Calculated properties

| Compound | System | Theory | Remark | Result |
|---|---|---|---|---|
| gas-phase reaction WF5(NHMe) → WF5 + NHMe | - | CCSD(T)//PBE0-D3(BJ) | not checked against measurements | bond strength as the dissociation enthalpy at T = 298 K 328.3 kJ mol⁻¹ |
| gas-phase reaction AlCl2(OPh) → AlCl2 + OPh | - | CCSD(T)//PBE0-D3(BJ) | not checked against measurements | bond strength as the dissociation enthalpy at T = 298 K 404.5 kJ mol⁻¹ |
| gas-phase reaction MnCp(CO)2(CNMe) → MnCp(CO)(CNMe) + CO | CNMe: methyl isocyanide | PBE0-D3(BJ) | this method missed its lab check | bond strength as the dissociation enthalpy at T = 298 K 190.1 kJ mol⁻¹; ΔS_rxn at 298 K and 1 bar 187 J/(mol K) |
| gas-phase reaction MoCp(CO)2(NO) → Mo(CO)2(NO) + Cp | - | ωB97M-V//PBE0-D3(BJ) in PySCF | not checked against measurements; unsure, as CCSD(T) disagrees | bond strength as the dissociation enthalpy at T = 298 K 507.7 kJ mol⁻¹ |
| gas-phase reaction Zr(NMe2)3(iPr-amd) → Zr(NMe2)3 + iPr-amd | iPr-amd: N,N'-diisopropylacetamidinato | r2SCAN-D4//PBE0-D3(BJ) | not checked against measurements | bond strength as the dissociation enthalpy at T = 298 K 421.6 kJ mol⁻¹ |
| gas-phase reaction Zr(SH)4 → Zr(SH)3 + SH | - | PBE0-D3(BJ) | not checked against measurements | bond strength as the dissociation enthalpy at T = 298 K 370.6 kJ mol⁻¹; ΔS_rxn at 298 K and 1 bar 165 J/(mol K) |
| gas-phase reaction InCl2(NHEt) → InCl2 + NHEt | - | ωB97M(2)//PBE0-D3(BJ) | not checked against measurements | bond strength as the dissociation enthalpy at T = 298 K 267.1 kJ mol⁻¹ |
| gas-phase reaction ZnCl(OEt) → ZnCl + OEt | - | ωB97M(2)//PBE0-D3(BJ) | not checked against measurements | bond strength as the dissociation enthalpy at T = 298 K 349.3 kJ mol⁻¹ |
| the gas-phase reaction Mo(CO)5(NCMe) → Mo(CO)4(NCMe) + CO | NCMe: acetonitrile | ωB97M-V//PBE0-D3(BJ) | this method missed its lab check | bond strength as the dissociation enthalpy at T = 298 K 143.6 kJ mol⁻¹; Δ_rG (298 K, 1 bar) 93 kJ mol⁻¹; Δ_rG (500 K, 1 bar) 58 kJ mol⁻¹; Δ_rG (700 K, 1 bar) 22 kJ mol⁻¹ |
| gas-phase reaction SnH2Br2 → SnH2Br + Br | - | CCSD(T)//PBE0-D3(BJ) | - | bond strength as the dissociation enthalpy at T = 298 K 323.8 kJ mol⁻¹ |
| gas-phase reaction SiF3(NiPr2) → SiF3 + NiPr2 | - | PBE0-D3(BJ) | not checked against measurements | bond strength as the dissociation enthalpy at T = 298 K 417.2 kJ mol⁻¹; ΔS_rxn at 298 K and 1 bar 192 J/(mol K) |
| the gas-phase reaction GeCl3(NHEt) → GeCl3 + NHEt | - | CCSD(T)//PBE0-D3(BJ) | not checked against measurements | bond strength as the dissociation enthalpy at T = 298 K 338.4 kJ mol⁻¹ |
| gas-phase reaction WCl4(NMe2)2 → WCl3(NMe2)2 + Cl | - | PBE0-D3(BJ) | - | bond strength as the dissociation enthalpy at T = 298 K 246.7 kJ mol⁻¹; ΔS_rxn at 298 K and 1 bar 137 J/(mol K) |
| gas-phase reaction Fe(C6H6)(dmbd) → Fe(C6H6) + dmbd | dmbd: 2,3-dimethylbutadiene | r2SCAN-D4//PBE0-D3(BJ) | not checked against measurements; the functionals disagree widely | bond strength as the dissociation enthalpy at T = 298 K 271.2 kJ mol⁻¹ |
| the gas-phase reaction Mo(nPr)F5 → MoF5 + nPr | - | r2SCAN-D4//PBE0-D3(BJ) | - | bond strength as the dissociation enthalpy at T = 298 K 123.7 kJ mol⁻¹ |
| gas-phase reaction Si(NMe2)(OH)3 → Si(OH)3 + NMe2 | - | ωB97M-V//PBE0-D3(BJ) | not checked against measurements | bond strength as the dissociation enthalpy at T = 298 K 431.6 kJ mol⁻¹; Δ_rG (298 K, 1 bar) 375 kJ mol⁻¹; Δ_rG (500 K, 1 bar) 336 kJ mol⁻¹; Δ_rG (700 K, 1 bar) 297 kJ mol⁻¹ |
| the gas-phase reaction SF6 → SF5 + F | - | r2SCAN-D4//PBE0-D3(BJ) | not checked against measurements | bond strength as the dissociation enthalpy at T = 298 K 407.2 kJ mol⁻¹ |
| gas-phase reaction In(CH2Ph)Cl2 → InCl2 + CH2Ph | - | ωB97M(2)//PBE0-D3(BJ) | not checked against measurements | bond strength as the dissociation enthalpy at T = 298 K 215.7 kJ mol⁻¹ |
| gas-phase reaction Ta(iBu)F4 → TaF4 + iBu | - | PBE0-D3(BJ) | - | bond strength as the dissociation enthalpy at T = 298 K 271.7 kJ mol⁻¹; ΔS_rxn at 298 K and 1 bar 187 J/(mol K) |
| the gas-phase reaction SbCl3(thf) → SbCl3 + THF | thf: tetrahydrofuran | CCSD(T)//PBE0-D3(BJ) | not checked against measurements; a ligand is only loosely held | bond strength as the dissociation enthalpy at T = 298 K 43.3 kJ mol⁻¹ |
| gas-phase reaction Co(CO)2(NO)(PEt3) → Co(CO)(NO)(PEt3) + CO | - | r2SCAN-D4//PBE0-D3(BJ) | this method missed its lab check; the functionals disagree widely; the program warned about an electronic state | bond strength as the dissociation enthalpy at T = 298 K 214.7 kJ mol⁻¹ |
| gas-phase reaction SiH3(OiPr) → SiH2(OiPr) + H | - | PBE0-D3(BJ) | - | bond strength as the dissociation enthalpy at T = 298 K 364.3 kJ mol⁻¹; ΔS_rxn at 298 K and 1 bar 116 J/(mol K) |
| gas-phase reaction BPhCl2 → BCl2 + Ph | - | PBE0-D3(BJ) | not checked against measurements | bond strength as the dissociation enthalpy at T = 298 K 485.4 kJ mol⁻¹; ΔS_rxn at 298 K and 1 bar 189 J/(mol K) |
| gas-phase reaction SiH2(NMe2)2 → SiH2(NMe2) + NMe2 | - | r2SCAN-D4//PBE0-D3(BJ) | not checked against measurements | bond strength as the dissociation enthalpy at T = 298 K 350.3 kJ mol⁻¹ |
| gas-phase reaction ZrI(NMe2)3 → Zr(NMe2)3 + I | - | r2SCAN-D4//PBE0-D3(BJ) | not checked against measurements | bond strength as the dissociation enthalpy at T = 298 K 383.0 kJ mol⁻¹ |
| gas-phase reaction ZrCp2(NMe2)2 → ZrCp2(NMe2) + NMe2 | - | ωB97M(2)//PBE0-D3(BJ) | not checked against measurements | bond strength as the dissociation enthalpy at T = 298 K 293.1 kJ mol⁻¹ |
| the gas-phase reaction RuCl3 → RuCl2 + Cl | - | PBE0-D3(BJ) | not checked against measurements; spin-orbit coupling is treated only roughly | bond strength as the dissociation enthalpy at T = 298 K 242.4 kJ mol⁻¹; ΔS_rxn at 298 K and 1 bar 103 J/(mol K) |
| the gas-phase reaction BiH2(hmds) → BiH2 + hmds | hmds: bis(trimethylsilyl)amido | ωB97M-V//PBE0-D3(BJ) | not checked against measurements | bond strength as the dissociation enthalpy at T = 298 K 238.1 kJ mol⁻¹; Δ_rG (298 K, 1 bar) 180 kJ mol⁻¹; Δ_rG (500 K, 1 bar) 141 kJ mol⁻¹; Δ_rG (700 K, 1 bar) 103 kJ mol⁻¹ |
| the gas-phase reaction PtCl2(cod) → PtCl(cod) + Cl | cod: 1,5-cyclooctadiene | ωB97M-V//PBE0-D3(BJ) | not checked against measurements | bond strength as the dissociation enthalpy at T = 298 K 352.5 kJ mol⁻¹; Δ_rG (298 K, 1 bar) 306 kJ mol⁻¹; Δ_rG (500 K, 1 bar) 275 kJ mol⁻¹; Δ_rG (700 K, 1 bar) 243 kJ mol⁻¹ |
| gas-phase reaction SiH2(thf) → SiH2 + THF | thf: tetrahydrofuran | r2SCAN-D4//PBE0-D3(BJ) | not checked against measurements | bond strength as the dissociation enthalpy at T = 298 K 102.3 kJ mol⁻¹ |
| gas-phase reaction In(OAc)3 → In(OAc)2 + OAc | - | PBE0-D3(BJ) | not checked against measurements | bond strength as the dissociation enthalpy at T = 298 K 379.6 kJ mol⁻¹; ΔS_rxn at 298 K and 1 bar 192 J/(mol K) |
| the gas-phase reaction BMe2I → BMeI + Me | - | r2SCAN-D4//PBE0-D3(BJ) | not checked against measurements | bond strength as the dissociation enthalpy at T = 298 K 400.9 kJ mol⁻¹ |